Computed values

With PBEsol, we obtain for CsPrS2 (space group R-3m) a net spin moment of 0.50 μB per atom.
With r2SCAN+rVV10, we obtain for rhombohedral BaCoCu2 (space group R-3m) a net spin moment of 0.53 μB per atom.
Calculations on MnNi5 (space group Cmmm) with PBEsol yield a net spin moment of 0.98 μB per atom.
Calculations on orthorhombic AlFe14Sn (space group Cmmm) (under biaxial strain of -2% in the (010) plane) with r2SCAN yield a net spin moment of 2.28 μB per atom.
Calculations on MgMnO2 (space group P21/m) (+2.25% shear strain between [100] and [010]) with r2SCAN yield a net spin moment of 0.00 μB per atom.
Calculations on tetragonal MnPd6Ti (space group P4/mmm) with PBEsol yield a net spin moment of 0.53 μB per atom.
Calculations on monoclinic Ag3Al2CoCu6 (space group Cm) (lattice parameters set to Ru3CoCu6Al2 values) with PBEsol yield a net spin moment of 0.12 μB per atom.
Calculations on monoclinic Fe4Mn (space group C2/m) with r2SCAN yield a net spin moment of 2.55 μB per atom.
With SOGGA, we obtain for cubic Co3Fe12Ni (space group Pm-3m) a net spin moment of 2.22 μB per atom.
Calculations on orthorhombic KS6U2 (space group Immm) with LDA (remark: doubtful: the k-mesh, or the interpolation on it, may be too coarse) yield a net spin moment of 0.39 μB per atom.
Calculations on orthorhombic Ag3Co4Ru (space group Pmmm) with r2SCAN yield a net spin moment of 1.19 μB per atom.
Calculations on trigonal HfPtS6V (space group P-31m) with r2SCAN+D3(BJ) yield a net spin moment of 0.11 μB per atom.
Calculations on monoclinic Au8Cu2Mn (space group C2/m) (under biaxial strain of -1.5% in the (100) plane) with HSEsol yield a net spin moment of 0.41 μB per atom.
With PBEsol, we obtain for orthorhombic Fe3NiPtTi (space group Amm2) (remark: doubtful) a net spin moment of 1.05 μB per atom.
With r2SCAN, we obtain for rhombohedral Co2Fe5Ni (space group R3m) (under biaxial strain of +1.2% in the (0001) plane) a net spin moment of 2.33 μB per atom.
Calculations on Au2Co2TeO6 (space group C2/m) (+4.5% biaxial strain in the (010) plane) with PBEsol yield a net spin moment of 0.54 μB per atom.
With PBEsol+SOC, we obtain for trigonal CrCu2GaO4 (space group P-3m1) (ferromagnetic alignment) a net spin moment of 0.37 μB per atom.
Calculations on VHfTaO6 (space group P42nm) with WC yield a net spin moment of 0.22 μB per atom.
Calculations on trigonal dysprosia (space group P-3m1) with GAM yield a net spin moment of 2.00 μB per atom.
With LDA, we obtain for Ru3Co2 (space group I4/mmm) a net spin moment of 0.37 μB per atom.
Calculations on Co (space group Fm-3m) with AM05 yield a net spin moment of 1.60 μB per atom. As measured, it has a saturation moment per atom of 1.74 μB (fcc, saturation magnetization).
Calculations on trigonal Co9Fe2Pd (space group P3m1) with r2SCAN yield a net spin moment of 1.77 μB per atom.
With LDA (VWN), we obtain for rhombohedral PtPu (space group R-3m) (remark: not the ground state) a net spin moment of 2.07 μB per atom. In experiments on PtPu (CrB type, Cmcm), the saturation moment per atom is 0.1 μB (approximate, magnetization).
With PBEsol+SOC, we obtain for cubic MoPt3 (space group Pm-3m) a net spin moment of 0.38 μB per atom.